According to RPBE ΔSCF on r2SCAN+rVV10 geometries, a surface Mo atom (bonded to O and 10 Mo, and to Br of the adsorbate; 1.0 Å below the adsorbate-free surface's top heavy atom; one of 3 alike) beside intact adsorbed HfBr4 on p(2×1)-O/Mo(110) (0.5 ML, threefold hollow) (coverage 0.89 per nm²) (remark: its lab check passed, but had no case like this; partly dissociated, with a bond stretched by over 18%) has a Mo 3d5/2 BE (vs. E_F, one-point calibration to experiment) of 228.01 eV and a molybdenum 3d5/2 core-electron binding energy shift (ΔCEBE) from the same level in the substrate of 0.12 eV.